First-principles data

solution-phase reaction SiH(NH2)3 + H2O2 → Si(OH)(NH2)3 + H2O (solvent: water), undissociated molecules at 1 mol/L in pure water, no explicit solvent | DLPNO-CCSD(T)/CBS//B3LYP-D4 plus ωB97M-V/SMD solvation (remark: checked against only a few measurements) | Gibbs free energy of reaction at 25 °C -457.9 kJ mol⁻¹
solution-phase reaction HF + SiH(OH)2(SiH3) → SiF(OH)2(SiH3) + H2 (solvent: water), undissociated molecules at 1 mol/L in pure water, no explicit solvent | PBE0-D3(BJ)/SMD//B3LYP-D4 (remark: checked against only a few measurements; the continuum hydrates HF too weakly) | Gibbs free energy of reaction at 25 °C -117.9 kJ mol⁻¹
solution-phase reaction H2O2 + GeHF(GeH3)2 → H2O + GeF(OH)(GeH3)2 (solvent: water), undissociated molecules at 1 mol/L in pure water, no explicit solvent | ωB97M-V/SMD//B3LYP-D4 (remark: checked against only a few measurements) | Gibbs free energy of reaction at 25 °C -375.9 kJ mol⁻¹ | Δ_rE (electronic) -394.2 kJ mol⁻¹
solution-phase reaction H2O2 + SiH(GeH3)2(SiH3) → H2O + Si(OH)(GeH3)2(SiH3) (solvent: water), undissociated molecules at 1 mol/L in pure water, no explicit solvent | ωB97M-V/C-PCM//B3LYP-D4 (remark: checked against only a few measurements) | Gibbs free energy of reaction at 25 °C -392.8 kJ mol⁻¹
solution-phase reaction SiH2(CH3)(SiH2OH) + H2O2 → SiH2(CH3)(OSiH2OH) + H2O (solvent: water), undissociated molecules at 1 mol/L in pure water, no explicit solvent | PBE0-D3(BJ)/SMD//B3LYP-D4 (remark: checked against only a few measurements) | Gibbs free energy of reaction at 25 °C -522.7 kJ mol⁻¹
solution-phase reaction H2O2 + SiH(OSiH3)3 → Si(OOH)(OSiH3)3 + H2 (solvent: water), undissociated molecules at 1 mol/L in pure water, no explicit solvent | ωB97M-V/C-PCM//B3LYP-D4 (remark: checked against only a few measurements) | Gibbs free energy of reaction at 25 °C -69.6 kJ mol⁻¹
solution-phase reaction HF + SiH3(GeH3) → GeH2F(SiH3) + H2 (solvent: water), undissociated molecules at 1 mol/L in pure water, no explicit solvent | r²SCAN-D4/SMD//B3LYP-D4 (remark: checked against only a few measurements; the continuum hydrates HF too weakly) | Gibbs free energy of reaction at 25 °C -29.1 kJ mol⁻¹
the aqueous reaction H2O2 + GeH(SiH3)3 → H2O + GeH(SiH3)2(OSiH3), undissociated molecules at 1 mol/L in pure water, no explicit solvent | ωB97M-V/C-PCM//B3LYP-D4 (remark: checked against only a few measurements) | Gibbs free energy of reaction at 25 °C -409.4 kJ mol⁻¹
reaction between H2O and Hf(OH)3(OHf(OH)3) in water yielding two equivalents of Hf(OH)4, undissociated molecules at 1 mol/L in pure water, no explicit solvent | ωB97M-V/C-PCM//B3LYP-D4 (remark: checked against only a few measurements) | Gibbs free energy of reaction at 25 °C 1.8 kJ mol⁻¹
solution-phase reaction H2O + Si(GeH3)3(OSiH3) → Si(OH)(GeH3)2(OSiH3) + GeH4 (solvent: water), undissociated molecules at 1 mol/L in pure water, no explicit solvent | ωB97M-V/C-PCM//B3LYP-D4 (remark: checked against only a few measurements) | Gibbs free energy of reaction at 25 °C -90.4 kJ mol⁻¹
HF + Hf(OH)3(OAl(OH)2(H2O)) → Al(OH)3(H2O) + HfF(OH)3 (in water), undissociated molecules at 1 mol/L in pure water, no explicit solvent | ωB97M-V/SMD//B3LYP-D4 (remark: checked against only a few measurements; the continuum hydrates HF too weakly) | Gibbs free energy of reaction at 25 °C -42.3 kJ mol⁻¹ | Δ_rE (electronic) -20.5 kJ mol⁻¹
aqueous-phase process Si(OH)3(NH2) + H3PO4 → NH3 + Si(OH)3(OP(O)(OH)2), undissociated molecules at 1 mol/L in pure water, no explicit solvent | DLPNO-CCSD(T)/CBS//B3LYP-D4 plus ωB97M-V/SMD solvation (remark: checked against only a few measurements) | Gibbs free energy of reaction at 25 °C -39.1 kJ mol⁻¹
solution-phase reaction CH3C(O)OOH + Si(CH3)(OSiH3)3 → CH3COOH + Si(OCH3)(OSiH3)3 (solvent: water), undissociated molecules at 1 mol/L in pure water, no explicit solvent | ωB97M-V/SMD//B3LYP-D4 (remark: checked against only a few measurements) | Gibbs free energy of reaction at 25 °C -325.9 kJ mol⁻¹ | Δ_rE (electronic) -336.2 kJ mol⁻¹
solution-phase reaction H2O + GeH3(GeH3) → GeH4 + GeH3(OH) (solvent: water), undissociated molecules at 1 mol/L in pure water, no explicit solvent | LC-ωPBE-D3(BJ)/SMD//B3LYP-D4 (remark: checked against only a few measurements) | Gibbs free energy of reaction at 25 °C 7.5 kJ mol⁻¹
the aqueous reaction HBr + Ga(OH)2(AsH2)(H2O) → AsH3 + GaBr(OH)2(H2O), undissociated molecules at 1 mol/L in pure water, no explicit solvent | DLPNO-CCSD(T)/CBS//B3LYP-D4 plus ωB97M-V/SMD solvation (remark: checked against only a few measurements) | Gibbs free energy of reaction at 25 °C -72.8 kJ mol⁻¹
solution-phase reaction HF + Ga(OH)2(PH2)(H2O) → PH3 + GaF(OH)2(H2O) (solvent: water), undissociated molecules at 1 mol/L in pure water, no explicit solvent | r²SCAN-D4/SMD//B3LYP-D4 (remark: checked against only a few measurements; the continuum hydrates HF too weakly) | Gibbs free energy of reaction at 25 °C -60.1 kJ mol⁻¹
transformation of Ti(OH)3(OTi(OH)3) into Ti(OH)3(OS(O)2(OH)) by aqueous H2SO4 with release of Ti(OH)4, undissociated molecules at 1 mol/L in pure water, no explicit solvent | ωB97M-V/SMD//B3LYP-D4 (remark: checked against only a few measurements) | Gibbs free energy of reaction at 25 °C -11.0 kJ mol⁻¹ | Δ_rE (electronic) -0.9 kJ mol⁻¹
the aqueous reaction Si(CH3)3(OSiH3) + H2O2 → Si(CH3)3(OOH) + SiH3(OH), undissociated molecules at 1 mol/L in pure water, no explicit solvent | r²SCAN-D4/SMD//B3LYP-D4 (remark: checked against only a few measurements) | Gibbs free energy of reaction at 25 °C 17.8 kJ mol⁻¹
solution-phase reaction HF + SiF3(CH2SiH3) → SiH3(CH3) + SiF4 (solvent: water), undissociated molecules at 1 mol/L in pure water, no explicit solvent | LC-ωPBE-D3(BJ)/SMD//B3LYP-D4 (remark: checked against only a few measurements; the continuum hydrates HF too weakly) | Gibbs free energy of reaction at 25 °C -84.6 kJ mol⁻¹
the aqueous reaction HF + Si(OH)(GeH3)(SiH3)2 → SiF(OH)(GeH3)(SiH3) + SiH4, undissociated molecules at 1 mol/L in pure water, no explicit solvent | ωB97M-V/C-PCM//B3LYP-D4 (remark: checked against only a few measurements) | Gibbs free energy of reaction at 25 °C -136.0 kJ mol⁻¹
aqueous reaction Si(OH)(CH3)2(OSi(OH)3) + H3PO4 → Si(OH)(CH3)2(OP(O)(OH)2) + Si(OH)4, undissociated molecules at 1 mol/L in pure water, no explicit solvent | r²SCAN-D4/SMD//B3LYP-D4 (remark: checked against only a few measurements) | Gibbs free energy of reaction at 25 °C 1.4 kJ mol⁻¹
solution-phase reaction HCl + Zr(OH)3(NH2) → NH3 + ZrCl(OH)3 (solvent: water), undissociated molecules at 1 mol/L in pure water, no explicit solvent | ωB97M-V/C-PCM//B3LYP-D4 (remark: checked against only a few measurements) | Gibbs free energy of reaction at 25 °C -119.5 kJ mol⁻¹
aqueous reaction H2O + Y(OH)2(OY(OH)2(H2O))(H2O) → Y(OH)3(H2O) + Y(OH)3(H2O), undissociated molecules at 1 mol/L in pure water, no explicit solvent | ωB97M-V/SMD//B3LYP-D4 (remark: checked against only a few measurements) | Gibbs free energy of reaction at 25 °C 42.3 kJ mol⁻¹ | Δ_rE (electronic) 69.0 kJ mol⁻¹
the aqueous reaction H2O2 + SiF2(OH)(SiH3) → H2O + SiF2(OH)(OSiH3), undissociated molecules at 1 mol/L in pure water, no explicit solvent | ωB97M-V/C-PCM//B3LYP-D4 (remark: checked against only a few measurements) | Gibbs free energy of reaction at 25 °C -540.7 kJ mol⁻¹